TiO2 (titanium dioxide) (space group P2_1/c, #14); HSE06; average Ti-site bond length (4 nearest neighbors): 1.800 Å